{"compound": "Fe3SnGe", "space_group": "R-3m", "method": "r²SCAN", "remark": "doubtful", "elastic constant C44 [GPa]": 32.79, "Poisson's ratio (Hill average)": 0.288, "longitudinal speed of sound in a polycrystal [km/s]": 4.659, "transverse speed of sound in a polycrystal [km/s]": 2.542, "elastic Debye temperature [K]": 340.2}
{"compound": "CuNiSr2", "space_group": "R3m", "method": "MACE-MPA-0 (machine-learned potential)", "elastic constant C44 [GPa]": 7.77, "Poisson's ratio (Hill average)": 0.286, "longitudinal speed of sound in a polycrystal [km/s]": 3.277, "transverse speed of sound in a polycrystal [km/s]": 1.793, "elastic Debye temperature [K]": 190.2}
{"compound": "Al5Co4V", "space_group": "P4/mmm", "method": "SevenNet-0 (machine-learned potential)", "elastic constant C44 [GPa]": 92.10, "Poisson's ratio (Hill average)": 0.342, "longitudinal speed of sound in a polycrystal [km/s]": 6.715, "transverse speed of sound in a polycrystal [km/s]": 3.287, "elastic Debye temperature [K]": 476.7}
{"compound": "AuPd2Y3Mg3", "space_group": "P-62m", "method": "PET-MAD-S 1.6 (machine-learned potential)", "elastic constant C44 [GPa]": 38.48, "Poisson's ratio (Hill average)": 0.358, "longitudinal speed of sound in a polycrystal [km/s]": 3.921, "transverse speed of sound in a polycrystal [km/s]": 1.846, "elastic Debye temperature [K]": 220.4}
{"compound": "Zn4AuPd3", "space_group": "P4/mmm", "method": "PET-OMat-S (machine-learned potential)", "elastic constant C44 [GPa]": 55.49, "Poisson's ratio (Hill average)": 0.374, "longitudinal speed of sound in a polycrystal [km/s]": 4.032, "transverse speed of sound in a polycrystal [km/s]": 1.809, "elastic Debye temperature [K]": 246.7}
{"compound": "ordered Cd0.25Zn0.75O", "space_group": "I-42m", "method": "SevenNet-l3i5 (machine-learned potential)", "elastic constant C44 [GPa]": 51.16, "Poisson's ratio (Hill average)": 0.383, "longitudinal speed of sound in a polycrystal [km/s]": 5.356, "transverse speed of sound in a polycrystal [km/s]": 2.332, "elastic Debye temperature [K]": 329.9}
{"compound": "Al5ScN6", "space_group": "P31m", "method": "MACE-MPA-0 (machine-learned potential)", "elastic constant C44 [GPa]": 91.33, "Poisson's ratio (Hill average)": 0.266, "longitudinal speed of sound in a polycrystal [km/s]": 9.338, "transverse speed of sound in a polycrystal [km/s]": 5.276, "elastic Debye temperature [K]": 781.0}
{"compound": "Zn2HgS3", "space_group": "P3m1", "method": "Stillinger-Weber (force field)", "elastic constant C44 [GPa]": 22.06, "Poisson's ratio (Hill average)": 0.357, "longitudinal speed of sound in a polycrystal [km/s]": 4.705, "transverse speed of sound in a polycrystal [km/s]": 2.216, "elastic Debye temperature [K]": 267.2}
{"compound": "NiPtRhW", "space_group": "I-4m2", "method": "MACE-MPA-0 (machine-learned potential)", "elastic constant C44 [GPa]": 145.6, "Poisson's ratio (Hill average)": 0.312, "longitudinal speed of sound in a polycrystal [km/s]": 5.372, "transverse speed of sound in a polycrystal [km/s]": 2.805, "elastic Debye temperature [K]": 386.5}
{"compound": "AuAg2NTe4", "space_group": "P-42_1m", "method": "PET-MAD-S 1.6 (machine-learned potential)", "remark": "doubtful: it relaxed to a cell whose proportions differ from the given one's by over 8%", "elastic constant C44 [GPa]": 11.88, "highest zone-centre vibration of the computed cell [cm⁻¹]": 396.9, "Poisson's ratio (Hill average)": 0.401, "longitudinal speed of sound in a polycrystal [km/s]": 3.039, "transverse speed of sound in a polycrystal [km/s]": 1.235, "elastic Debye temperature [K]": 138.7}
{"compound": "SrAg2Al2", "space_group": "I4/mmm", "method": "MACE-MPA-0 (machine-learned potential)", "elastic constant C44 [GPa]": 26.91, "Poisson's ratio (Hill average)": 0.335, "longitudinal speed of sound in a polycrystal [km/s]": 3.860, "transverse speed of sound in a polycrystal [km/s]": 1.924, "elastic Debye temperature [K]": 227.8}
{"compound": "Ti6CBi2", "space_group": "I4/mmm", "method": "MACE-MPA-0 (machine-learned potential)", "remark": "doubtful: it relaxed to a cell whose proportions differ from the given one's by over 8%", "elastic constant C44 [GPa]": 75.66, "Poisson's ratio (Hill average)": 0.357, "longitudinal speed of sound in a polycrystal [km/s]": 4.641, "transverse speed of sound in a polycrystal [km/s]": 2.186, "elastic Debye temperature [K]": 285.6}
{"compound": "CaB2C2", "space_group": "I4/mcm", "method": "PET-OMat-S (machine-learned potential)", "elastic constant C44 [GPa]": 48.11, "Poisson's ratio (Hill average)": 0.223, "longitudinal speed of sound in a polycrystal [km/s]": 9.563, "transverse speed of sound in a polycrystal [km/s]": 5.708, "elastic Debye temperature [K]": 853.6}
{"compound": "Ni3Ba", "space_group": "R-3m", "method": "SevenNet-l3i5 (machine-learned potential)", "elastic constant C44 [GPa]": 11.07, "Poisson's ratio (Hill average)": 0.356}
{"compound": "Ni2PtCo2", "space_group": "I4/mmm", "method": "PET-OMat-S (machine-learned potential)", "elastic constant C44 [GPa]": 120.4, "Poisson's ratio (Hill average)": 0.307, "longitudinal speed of sound in a polycrystal [km/s]": 5.248, "transverse speed of sound in a polycrystal [km/s]": 2.771, "elastic Debye temperature [K]": 403.8}
{"compound": "AlZnY", "space_group": "P-62m", "method": "MACE-MPA-0 (machine-learned potential)", "elastic constant C44 [GPa]": 59.26, "highest zone-centre vibration of the computed cell [cm⁻¹]": 239.5, "Poisson's ratio (Hill average)": 0.254, "longitudinal speed of sound in a polycrystal [km/s]": 5.116, "transverse speed of sound in a polycrystal [km/s]": 2.937, "elastic Debye temperature [K]": 355.5}
{"compound": "FeMnTa2", "space_group": "P4/mmm", "method": "MACE-MPA-0 (machine-learned potential)", "elastic constant C44 [GPa]": 94.15, "Poisson's ratio (Hill average)": 0.319, "longitudinal speed of sound in a polycrystal [km/s]": 5.223, "transverse speed of sound in a polycrystal [km/s]": 2.694, "elastic Debye temperature [K]": 370.3}
{"compound": "BiHgAs", "space_group": "R3m", "method": "PET-OMAD-S (machine-learned potential)", "elastic constant C44 [GPa]": 10.81, "Poisson's ratio (Hill average)": 0.326, "longitudinal speed of sound in a polycrystal [km/s]": 1.967, "transverse speed of sound in a polycrystal [km/s]": 0.999, "elastic Debye temperature [K]": 110.7}
{"compound": "ordered BaIn2.5Al1.5", "space_group": "P-4m2", "method": "PET-OMAD-S (machine-learned potential)", "elastic constant C44 [GPa]": 4.23, "Poisson's ratio (Hill average)": 0.391}
{"compound": "SrCo2PAs", "space_group": "I4mm", "method": "MACE-MPA-0 (machine-learned potential)", "elastic constant C44 [GPa]": 31.55, "Poisson's ratio (Hill average)": 0.313, "longitudinal speed of sound in a polycrystal [km/s]": 4.772, "transverse speed of sound in a polycrystal [km/s]": 2.491, "elastic Debye temperature [K]": 319.6}
{"compound": "LuTeH", "space_group": "P-6m2", "method": "PET-OMAD-S (machine-learned potential)", "elastic constant C44 [GPa]": 60.46, "Poisson's ratio (Hill average)": 0.240, "longitudinal speed of sound in a polycrystal [km/s]": 3.643, "transverse speed of sound in a polycrystal [km/s]": 2.130, "elastic Debye temperature [K]": 269.0}
{"compound": "AgMgBa", "space_group": "P4/nmm", "method": "SevenNet-l3i5 (machine-learned potential)", "elastic constant C44 [GPa]": 9.74, "Poisson's ratio (Hill average)": 0.327, "longitudinal speed of sound in a polycrystal [km/s]": 2.579, "transverse speed of sound in a polycrystal [km/s]": 1.309, "elastic Debye temperature [K]": 137.7}
{"compound": "SnGeSiO6", "space_group": "P312", "method": "rigid-ion Morse (force field)", "elastic constant C44 [GPa]": 137.3, "Poisson's ratio (Hill average)": 0.268, "longitudinal speed of sound in a polycrystal [km/s]": 8.517, "transverse speed of sound in a polycrystal [km/s]": 4.797, "elastic Debye temperature [K]": 739.9}
{"compound": "Cu2ScY", "space_group": "P4/mmm", "method": "PET-OMat-S (machine-learned potential)", "elastic constant C44 [GPa]": 37.23, "Poisson's ratio (Hill average)": 0.310, "longitudinal speed of sound in a polycrystal [km/s]": 4.614, "transverse speed of sound in a polycrystal [km/s]": 2.421, "elastic Debye temperature [K]": 302.3}
{"compound": "PtCo2Ir", "space_group": "P4/nmm", "method": "MACE-MPA-0 (machine-learned potential)", "elastic constant C44 [GPa]": 147.9, "Poisson's ratio (Hill average)": 0.297, "longitudinal speed of sound in a polycrystal [km/s]": 5.138, "transverse speed of sound in a polycrystal [km/s]": 2.760, "elastic Debye temperature [K]": 387.9}
{"compound": "Mo4W5Ta", "space_group": "P4/mmm", "method": "PET-OMAD-S (machine-learned potential)", "elastic constant C44 [GPa]": 96.58, "Poisson's ratio (Hill average)": 0.330, "longitudinal speed of sound in a polycrystal [km/s]": 5.095, "transverse speed of sound in a polycrystal [km/s]": 2.565, "elastic Debye temperature [K]": 341.9}
{"compound": "Ga2HgPo4", "space_group": "I-42m", "method": "PET-MAD-S 1.6 (machine-learned potential)", "elastic constant C44 [GPa]": 17.67, "Poisson's ratio (Hill average)": 0.308, "longitudinal speed of sound in a polycrystal [km/s]": 2.476, "transverse speed of sound in a polycrystal [km/s]": 1.304, "elastic Debye temperature [K]": 133.6}
{"compound": "Ga4NP2Sb", "space_group": "P3m1", "method": "MACE-MPA-0 (machine-learned potential)", "elastic constant C44 [GPa]": 25.34, "Poisson's ratio (Hill average)": 0.335, "Vickers hardness (empirical estimate) [GPa]": 3.366, "longitudinal speed of sound in a polycrystal [km/s]": 4.303, "transverse speed of sound in a polycrystal [km/s]": 2.143, "elastic Debye temperature [K]": 262.1}
{"compound": "Ra2MgF6", "space_group": "I4/mmm", "method": "PET-MAD-S 1.6 (machine-learned potential)", "elastic constant C44 [GPa]": 23.71, "Poisson's ratio (Hill average)": 0.314, "longitudinal speed of sound in a polycrystal [km/s]": 3.737, "transverse speed of sound in a polycrystal [km/s]": 1.947, "elastic Debye temperature [K]": 254.3}
{"compound": "Ti4Rh5Al", "space_group": "P4/mmm", "method": "PET-OMAD-S (machine-learned potential)", "elastic constant C44 [GPa]": 68.99, "Poisson's ratio (Hill average)": 0.355, "longitudinal speed of sound in a polycrystal [km/s]": 5.657, "transverse speed of sound in a polycrystal [km/s]": 2.681, "elastic Debye temperature [K]": 371.3}
{"compound": "AlPt2Mg", "space_group": "P4/mmm", "method": "PET-OMat-S (machine-learned potential)", "elastic constant C44 [GPa]": 73.31, "Poisson's ratio (Hill average)": 0.311, "longitudinal speed of sound in a polycrystal [km/s]": 4.337, "transverse speed of sound in a polycrystal [km/s]": 2.272, "elastic Debye temperature [K]": 304.5}
{"compound": "Ir3Ca5O12", "space_group": "P-62m", "method": "SevenNet-l3i5 (machine-learned potential)", "elastic constant C44 [GPa]": 49.03, "Poisson's ratio (Hill average)": 0.284, "longitudinal speed of sound in a polycrystal [km/s]": 5.316, "transverse speed of sound in a polycrystal [km/s]": 2.921, "elastic Debye temperature [K]": 416.5}